Calculated properties

| formula | space group | system | lab value | method | result |
|---|---|---|---|---|---|
| PdV2SrS8 | No. 147 | - | - | PET-MAD-S 1.6 (machine-learned potential) | elastic stiffness constant C44 17.99 GPa; ν_VRH 0.359; speed of sound (longitudinal, polycrystalline) 4.099 km/s; transverse elastic wave velocity in the polycrystal 1.924 km/s; Debye temperature from elastic wave velocities 231.3 K |
| Ta2O5 | No. 65 | +1.5% shear strain between [001] and [100] | unstrained Ta2O5 (phase not stated): static permittivity 25 (298 K, approximate) | r²SCAN+D3(BJ) | static ε_r 198.1 |
| GeSi7C2 | R3m | at 4 GPa | - | DFT-HSE06 | calculated VBM–CBM gap 0.00 eV |
| Ga2B4As3Bi3 | P3m1 | - | - | DFT-PBEsol | enthalpy of formation 0.36 eV/atom |
| ordered Sr0.5Ca0.5PbTe0.5Se1.5 | No. 6 | - | - | DFT-r2SCAN | average volume per atom 30.8 Å³ per atom |
| MgIn2S4 | P-42m | on the lattice of MgIn2Se4 | - | DFT-HSE06 | calculated VBM–CBM gap 2.36 eV |
| Tl2BaTe4 | No. 66 | - | - | PET-OMat-S (machine-learned potential) | lowest optical-branch frequency at the BZ center (negative for an imaginary mode) 17.75 cm⁻¹ |
| ordered Cd2Sn0.5Ge0.5O4 | No. 12 | +1% biaxial strain in the (010) plane | - | HSE12 | average volume per atom 13.3 Å³ per atom |